Calculated properties

formula & space group & system & functional & remark & formation energy [eV] \\
\hline
Ga3NP2 & Imm2, #44 & neutral Ga vacancy defect (VGa) (next to 1 N), 30-atom supercell, referenced to the pure elements & GGA-PBEsol & - & 3.92 \\
V2PdCu & P4/mmm, #123 & neutral Cu vacancy defect (Va(Cu)), 32-atom supercell, referenced to the pure elements & AM05 & doubtful: it includes the strain energy of another functional's geometry & 2.25 \\